Calculated properties

Q: What does r2SCAN+SOC give for TaMoCN [Pmm2]?
A: The calculated Eg is 0.00 eV.

Task: estimate the DFT-HSE06 result for monoclinic HfTaTiSi6 [P2].
Answer: D(E) averaged from about 0.2 eV below to about 0.2 eV above EF 0.220 states/eV per atom

Task: estimate the PET-OMAD-S (machine-learned potential) result for orthorhombic SrCaAuCu [Amm2].
Answer: G_Hill 18.90 GPa, E_VRH 48.98 GPa, νH 0.296, polycrystalline longitudinal elastic wave velocity vl 3.223 km/s, aggregate shear-wave velocity VS 1.735 km/s and Debye temperature derived from elastic moduli 195.5 K

Q: What does DFT-HSE06 give for tetragonal ordered Hf0.25Zr0.25Ti0.5N [I4/mmm] (remark: doubtful: it includes the strain energy of another functional's geometry)?
A: The ΔHf is -1.76 eV/atom.